{"compound": "B5AlN4P2", "space_group": "R3", "system": "+1% biaxial strain in the (0001) plane", "method": "PET-MAD-S 1.6 (machine-learned potential)", "volume [Å³/atom]": 9}
{"compound": "CsKTeSe", "space_group": "P3m1", "method": "DFT (LDA)", "volume [Å³/atom]": 40}
{"compound": "intermetallic Ti5Cu3Ga2", "space_group": "P3m1", "method": "DFT-r2SCAN", "volume [Å³/atom]": 15}
{"compound": "Pb3Ag2Zn2P4", "space_group": "P-3m1", "method": "PET-OMat-S (machine-learned potential)", "volume [Å³/atom]": 22}